Simulation summary

NaAgH<sub>2</sub>F<sub>4</sub>(010) (C2/m), 3.5 Å film by DFT (PBEsol) -> geometric slab thickness excluding atomic radii 2.164 angstrom, minimum nearest-neighbour distance 1.075 angstrom
CoNiGeSi(110) (Pmm2), 8.9 Å film by DFT (r2SCAN) (remark: doubtful: the cells may differ in a second way, such as a distortion that only some of them made, so their differences needn't come from the stated change) -> geometric slab thickness excluding atomic radii 7.098 angstrom
KHS (potassium hydrosulfide) (P2<sub>1</sub>/m), (010) face, 9.7 Å film by DFT (PBEsol) -> geometric slab thickness excluding atomic radii 8.421 angstrom, minimum nearest-neighbour distance 1.362 angstrom
fluorite-type scandium dihydride(110), 5.0 Å film by DFT (r2SCAN) -> geometric slab thickness excluding atomic radii 3.628 angstrom, minimum nearest-neighbour distance 1.970 angstrom
alpha-cesium bifluoride(100), 15.3 Å film by DFT (PBEsol) -> geometric slab thickness excluding atomic radii 13.53 angstrom, minimum nearest-neighbour distance 1.095 angstrom
CaH<sub>2</sub> (calcium hydride) (Fm-3m), (110) face, 22.8 Å film by DFT (PBEsol) -> geometric slab thickness excluding atomic radii 20.94 angstrom, minimum nearest-neighbour distance 2.227 angstrom
HInO<sub>2</sub>(100) (Pmn2<sub>1</sub>), 4.9 Å film by DFT (PBEsol) -> geometric slab thickness excluding atomic radii 3.530 angstrom, minimum nearest-neighbour distance 1.060 angstrom
LaNiSnH2 (P63/mmc), (11-20) surface, 8.9 Å film by DFT (PBE) -> geometric slab thickness excluding atomic radii 7.200 angstrom, minimum nearest-neighbour distance 1.592 angstrom
Li<sub>2</sub>HCl(10-10) (R-3m), 4.8 Å film by DFT (PBEsol) -> geometric slab thickness excluding atomic radii 4.498 angstrom, minimum nearest-neighbour distance 1.775 angstrom
rock-salt sodium hydride(001), 7.2 Å film by DFT (PBEsol) -> geometric slab thickness excluding atomic radii 4.806 angstrom, minimum nearest-neighbour distance 2.385 angstrom
lithium magnesium hydride LiMgH<sub>3</sub> (R3c), (11-20) face, 5.0 Å film by DFT (PBE) -> geometric slab thickness excluding atomic radii 4.438 angstrom, minimum nearest-neighbour distance 1.810 angstrom
orthorhombic tridymite (SiO2) (C2221), (110) surface, 13.1 Å film by DFT (PBEsol) (remark: doubtful) -> geometric slab thickness excluding atomic radii 10.79 angstrom
Ga5As3Sb2 (C2), (100) surface, 9.4 Å film by DFT (PBE) (remark: doubtful) -> geometric slab thickness excluding atomic radii 8.673 angstrom
SrSi2 (P4132), (001) surface, 9.8 Å film by DFT (r2SCAN) -> geometric slab thickness excluding atomic radii 8.541 angstrom
vanadium tin hydride VSnH (P-6m2), (11-20) face, 6.5 Å film by DFT (PBEsol) -> geometric slab thickness excluding atomic radii 5.185 angstrom, minimum nearest-neighbour distance 1.682 angstrom
hcp potassium(0001) (P6<sub>3</sub>/mmc), 3.9 Å film by DFT (PBE) -> geometric slab thickness excluding atomic radii 0.000 angstrom
intermetallic Au<sub>3</sub>Cd(111) (Pm-3m), 4.9 Å film by DFT (PBE) (remark: doubtful) -> geometric slab thickness excluding atomic radii 2.645 angstrom
ordered LiCl<sub>0.5</sub>Br<sub>0.5</sub>(11-20) (P3m1), 8.0 Å film by DFT (PBEsol) -> geometric slab thickness excluding atomic radii 6.459 angstrom
α-CsCl (Pm-3m), (110) surface, 11.5 Å film by DFT (PBEsol) -> geometric slab thickness excluding atomic radii 8.525 angstrom, minimum nearest-neighbour distance 3.460 angstrom
Cs4PdNiSb4 (C2/m), (010) surface, 11.3 Å film by DFT (PBEsol) (remark: doubtful: the cell's symmetry or starting geometry may have kept it from a lower structure) -> geometric slab thickness excluding atomic radii 10.21 angstrom
KGaF<sub>4</sub> (potassium tetrafluorogallate) (I-4m2), (100) face, 3.7 Å film by DFT (PBEsol) -> geometric slab thickness excluding atomic radii 2.364 angstrom
NaHFCl(11-20) (R3m), 10.2 Å film by DFT (PBE) -> geometric slab thickness excluding atomic radii 8.512 angstrom, minimum nearest-neighbour distance 1.018 angstrom
rock-salt lithium hydride(110), 7.0 Å film by DFT (PBEsol) (remark: doubtful) -> geometric slab thickness excluding atomic radii 5.558 angstrom, minimum nearest-neighbour distance 1.885 angstrom
monoclinic sodium hydroxide(110), 9.4 Å film by DFT (PBEsol) -> geometric slab thickness excluding atomic radii 9.598 angstrom, minimum nearest-neighbour distance 0.973 angstrom
CsKH<sub>2</sub>F<sub>4</sub>(100) (I422), 5.9 Å film by DFT (PBEsol) -> geometric slab thickness excluding atomic radii 4.105 angstrom
SnGe<sub>2</sub>SeTe<sub>2</sub>(11-20) (P3m1), 6.4 Å film by DFT (PBE) (remark: doubtful: the cell's symmetry or starting geometry may have kept it from a lower structure) -> geometric slab thickness excluding atomic radii 4.210 angstrom, minimum nearest-neighbour distance 2.564 angstrom
lithium rhodium hydride Li<sub>4</sub>RhH<sub>4</sub> (I4/m), (001) face, 6.0 Å film by DFT (PBEsol) -> geometric slab thickness excluding atomic radii 4.020 angstrom, minimum nearest-neighbour distance 1.692 angstrom
Au (gold) (I4/mmm), (001) face, 5.7 Å film by DFT (PBEsol) -> geometric slab thickness excluding atomic radii 4.124 angstrom